## In2SeS, sheet
DFT (PBE) results
remark: doubtful
ionization potential (IP): 6.39 eV

## SnPt2S2Te3Se, sheet, -2.4% uniaxial strain along a shortest lattice vector
r2SCAN+rVV10 results
remark: doubtful
ionization potential (IP): 5.42 eV

## indium monosulfide, sheet, uniaxially strained by +4.5% along a shortest lattice vector, transverse dimensions unchanged
r2SCAN+D3(BJ) results
ionization potential (IP): 6.51 eV

## tin disulfide, sheet, -0.8% uniaxial strain along the shortest lattice vector
DFT (PBEsol) results
ionization potential (IP): 6.70 eV

## WSSe, sheet
hybrid DFT (HSE06) results
ionization potential (IP): 5.74 eV

## germanium selenide, sheet, in the GeTe lattice
HSEsol results
ionization potential (IP): 5.75 eV

## SrPbPI, sheet
PBE0@PBE results
remark: doubtful
ionization potential (IP): 6.78 eV

## molybdenum diselenide, sheet, in-plane strain: -0.5%, biaxial
DFT (PBEsol) results
ionization potential (IP): 5.33 eV

## gallium(II) sulfide, sheet
PBE+D3(BJ) results
ionization potential (IP): 6.26 eV

## WMoO6, sheet
DFT (PBEsol) results
remark: doubtful
ionization potential (IP): 7.98 eV

## Sn4N4Cl3Br, sheet, in the Ti4N4Cl3Br lattice
DFT (PBE) results
remark: doubtful
ionization potential (IP): 5.76 eV

## GST124, sheet
hybrid DFT (HSE06) results
remark: doubtful: the step to a band edge, which was taken from another method's bands, may not hold here
ionization potential (IP): 4.96 eV

## WMoS3Se, sheet
DFT (PBE) results
remark: doubtful
ionization potential (IP): 5.84 eV

## lead selenite, sheet, in-plane strain: +3%, biaxial
WC results
ionization potential (IP): 6.02 eV

## Hf2PtS5Se, sheet
DFT (PBE) results
remark: doubtful
ionization potential (IP): 5.94 eV

## Bi4Se3S3, sheet
DFT (PBEsol) results
ionization potential (IP): 4.83 eV

## Al2SeS, sheet
HSE06@PBE results
remark: doubtful
ionization potential (IP): 6.48 eV

## In3GaSe4, sheet
r2SCAN+D3(BJ) results
remark: doubtful
ionization potential (IP): 6.25 eV

## MoSSe, sheet, -1% biaxial strain in its plane
DFT (r2SCAN) results
ionization potential (IP): 5.77 eV

## Ti2S3Se, sheet
r2SCAN+SOC results
ionization potential (IP): 5.69 eV

## SnSe2, sheet
PW91 results
ionization potential (IP): 6.14 eV

## gallium telluride, sheet, in the GaSe lattice
revTPSS results
ionization potential (IP): 4.34 eV

## ZrSSe, sheet
SCAN results
ionization potential (IP): 6.87 eV

## Bi2ScIn3Sb2Te12, sheet
HSEsol results
remark: doubtful
ionization potential (IP): 5.51 eV